Simulation summary

We ran PBEsol on cubic VCo2Ge (Fm-3m) (external pressure of 4 GPa) and found that its unit-cell edge length a is 5.658 Å, its ρ_calc is 8.853 g cm⁻³, its ⟨dNN⟩ is 2.450 Å, its shortest Ge–X distance (X in the first shell) is 2.450 Å, its longest Ge–X distance (X = first-shell neighbor) is 2.450 Å and its volume change is -1.708 %.
When B2 MgAu (Pm-3m) is calculated with PBE, the unit-cell edge length a is 3.303 Å, the ρ_calc is 10.20 g cm⁻³ and the ⟨dNN⟩ is 2.860 Å. As measured, it has a = 3.266 Å (CsCl type (B2)).